Si–N scission of a water-solvated silicon nitride cluster (Si(NHSiH3)(NH2)2-NH2) by HF in combination with the H3O⁺ cation, 3 more waters included explicitly, 1 mol dm⁻³ etchant with its components already associated, proceeds associatively / B3LYP-D4/C-PCM (remark: this method missed its lab check; ωB97M-V's Si-N barriers are far below those from measured etch rates) / Gibbs free energy increase at 25 °C between the two points that define the ωB97M-V barrier: 30.2 kJ mol⁻¹
dimerized Si0.5Ge0.5(100)-2×1 with one H adsorbed at each end of every dimer, reaction Si-H* + Zr(NMe2)4 → Si-Zr(NMe2)3* + HNMe2 (ligand exchange on a hydrogen-ended surface), cell cross-section 1.22 nm² parallel to the surface / RPBE//r2SCAN+rVV10 (remark: not checked against measurements; one random arrangement of the alloy) / E_ads of the unreacted molecule (negative = bound): 0.53 eV / energy of the separated products relative to the separated reactants: 0.56 eV / reaction energy from separated reactants to adsorbed products, before desorption: 1.08 eV / ΔE_des of the gaseous product: -0.51 eV
HCOOH adsorbed on a freestanding graphene sheet, adsorbed without dissociation, 0.77/nm² / rev-vdW-DF2//r2SCAN+rVV10 / Ead (negative values indicate attraction to the surface): -0.22 eV
amorphous In-Ga-Zn oxide (In:Ga:Zn = 1:3:2), O atom (bonded to 2 In and 1 Ga at 1.81 to 2.17 Å), defect-free, quenched sample 4 / LAK on r2SCAN geometries (remark: such values missed their lab check; a learned potential made the glass) / ¹⁷O quadrupolar coupling constant C_Q: 4.40 MHz
SiH3SiH2SiH2 adsorbed on (112)-oriented, Si-terminated tetragonal MoSi2 after predeposition of 16.9 Si atoms per nm², 1.24 nm² of surface per periodic cell / rev-vdW-DF2 (remark: the surface itself rearranges; the layer rearranges into a lower form than its reference; the layer has a lower arrangement that the search missed) / net Bader charge of the adsorbate: 0.01 e / change in work function due to adsorption: -0.20 eV / maximum harmonic vibrational wavenumber of the adsorbate: 2157 cm-1
clean Mo(110), Cl atom (bonded to 3 Mo of the surface) of the adsorbed product of the step MoOCl4 → MoOCl3* + Cl*, surface concentration Γ = 0.89 nm⁻² / r2SCAN ΔSCF on r2SCAN+rVV10 geometries (remark: not checked against measurements; the product may have lower forms) / Cl 2p3/2 binding energy shift relative to Cl bonded to Mo in gas-phase MoOCl4 (work function of the adsorbate-free surface added): -1.77 eV / ΔBE_initial(Cl 2p3/2) vs. Cl bonded to Mo in MoOCl4(g), with Φ of the adsorbate-free surface added: 0.65 eV / core-hole screening part of the Cl 2p3/2 CLS relative to Cl bonded to Mo in an isolated MoOCl4 molecule, with the pre-adsorption surface work function added to the binding energy: -2.42 eV
wurtzite GaN [P6_3mc], molybdenum-on-gallium substitution / DD-RSH-CAM (remark: a further charge may be stable) / max. stable charge state q: 3 e / lowest value of q among the stable charge states: 0.00 e
SiH3CH2CHCH2* → CH2CHCH2* + SiH3* on Si-terminated IrSi(011) (b < a < c) / RPBE//rev-vdW-DF2 (remark: it probably has a faster way to split) / ETS relative to the gas-phase reactant: 1.34 eV
gaseous Ta(NMe2)5, name: pentakis(dimethylamido)tantalum (PDMAT) / binary-encounter-Bethe (BEB) theory on Hartree-Fock orbitals with an ωB97M-V threshold (remark: not checked against measurements; Hartree-Fock's electronic state may differ from DFT's) / electron collisional ionisation rate coefficient in a Maxwellian plasma with kT_e = 2 eV: 1.5e-15 m³/s / electron collisional ionisation rate coefficient in a Maxwellian plasma with kT_e = 3 eV: 9.8e-15 m³/s / electron collisional ionisation rate coefficient in a Maxwellian plasma with kT_e = 5 eV: 5.7e-14 m³/s / electron collisional ionisation rate coefficient in a Maxwellian plasma with kT_e = 10 eV: 2.9e-13 m³/s
elementary step CH2C(O)O* + O* → CHC(O)O* + OH* on Ru(10-15) / optB88-vdW//rev-vdW-DF2 (remark: the same calculation in rev-vdW-DF2 missed its lab check) / reaction barrier referenced to the separately adsorbed reactants: 1.65 eV
Zr2Si [I4/mcm], interstitial Si / DFT (r2SCAN) (remark: this method missed its lab check on diffusion in compounds; a lower path may exist) / activation energy for migration within the ab plane: 1.38 eV / activation enthalpy of diffusion perpendicular to c, ΔHf + ΔHm, at stoichiometry and 300 °C: 5.33 eV / basal-plane migration barrier relative to the lowest metastable state on the path: 1.28 eV
diamond cubic Si [Fd-3m], interstitial Pt, charge +1, spin 1/2, about C2h symmetry, nucleus: Pt with 6 Si at 2.38 to 2.43 Å, part of the defect, 2.38 Å from the atom with the most spin / DD-PBE0 on HSE06 geometries (remark: probably depends on the cell's size) / atomic spin population (Voronoi partitioning): 0.053 electrons